DFT results

RS-DDH gives ordered FrMnBr0.5Cl2.5 (space group #38) (+2.4% axial strain along [100] at fixed cross-section) (remark: not the ground state) a magnetization M of 1.00 μB/atom.

DD-RSH-CAM gives MnCd3Se4 (space group P-42m) a magnetization M of 0.00 μB/atom.

LAK predicts that CrGe4 (space group #229) has a magnetization M of 0.48 μB/atom.

PBEsol gives YMn2In (space group #160) (remark: doubtful) a magnetization M of 0.03 μB/atom.

LDA (VWN) gives VNi2 (space group #63) a magnetization M of 0.00 μB/atom.

HSE06 predicts that MnPt8 (space group #139) (shear strain of +2.25% between the [100] and [001] directions) has a magnetization M of 0.79 μB/atom.

optB88-vdW gives CrTiCN (space group R3m) (at 7.5 GPa) a magnetization M of 0.44 μB/atom.

LDA+U predicts that SrRuNiO6 (space group P312) has a magnetization M of 0.21 μB/atom.

PBEsol predicts that TaIrCoAl (space group #160) (-2% equibiaxial strain in (110)) has a magnetization M of 0.00 μB/atom.

HISS gives HfVS2Se2 (space group #12) a magnetization M of 0.19 μB/atom.

HSE06 gives FeIr5 (space group #65) (+2.4% axial strain along [100] at fixed cross-section) a magnetization M of 0.00 μB/atom.

r2SCAN gives Hf5FeS6 (space group #162) (remark: not the ground state) a magnetization M of 0.35 μB/atom.

HSE06 predicts that BaMnSO (space group #11) (+2% biaxial (010) strain at constant perpendicular cell length) has a magnetization M of 0.00 μB/atom.

PBEsol gives Sr2CuAuO4 (space group #123) a magnetization M of 0.02 μB/atom.

PBEsol predicts that GdYIr3Ga (space group #160) has a magnetization M of 1.17 μB/atom.

r2SCAN gives cubic Mn2RuSn (space group #216) (-0.5% equibiaxial strain in (111)) a magnetization M of 2.00 μB/atom.

PBEsol gives LaCo3Pd2 (space group #65) (-3% axial strain along [010] at fixed cross-section) a magnetization M of 0.76 μB/atom.

PBEsol+SOC predicts that CrBiO4 (space group #15) has a magnetization M of 0.16 μB/atom.

optB88-vdW predicts that Y2MoO2 (space group I4/mmm) (remark: not the ground state) has a magnetization M of 0.75 μB/atom.

PBEsol gives Fe6Co3Si2Ge (space group #12) (remark: doubtful: it relaxed to a cell whose proportions differ from the given one's by over 8%) a magnetization M of 1.23 μB/atom.

r2SCAN+SOC predicts that CaFeO3 (space group #221) (in the unit cell of BaFeO3) has a magnetization M of 0.80 μB/atom.

AM05 gives Cr2WNi9 (space group P-3m1) a magnetization M of 0.52 μB/atom.

PBEsol+SOC predicts that KMnS2 (space group #119) (remark: not the ground state) has a magnetization M of 1.00 μB/atom.

optB88-vdW gives Co2Ge2STe3 (space group R3m) (on the lattice of Sn2Ge2STe3) a magnetization M of 0.17 μB/atom.

PBEsol predicts that CrNiAuPd (space group #47) has a magnetization M of 0.79 μB/atom.

HSE06 gives CrZrAs2 (space group P-3m1) a magnetization M of 0.00 μB/atom.

TASK predicts that MnZrF6 (space group #148) has a magnetization M of 0.63 μB/atom.

TASK predicts that NiC2N2SeS (space group #8) (-1.5% [010] uniaxial strain) has a magnetization M of 0.29 μB/atom.

r2SCAN+SOC predicts that L12 TiCo3 (space group #221) (remark: doubtful) has a magnetization M of 0.70 μB/atom.

r2SCAN+rVV10 gives L21 Co2FeAl (-3% biaxial (001) strain at constant perpendicular cell length) a magnetization M of 1.25 μB/atom. In experiments on unstrained Co2FeAl (L2_1, Fm-3m), the saturation moment per atom is 1.23 μB.

PBEsol predicts that La2Co2O3S2 (space group #139) (remark: not the ground state) has a magnetization M of 0.58 μB/atom.

BLYP gives KTiF2Br2 (space group P4/mmm) a magnetization M of 0.17 μB/atom.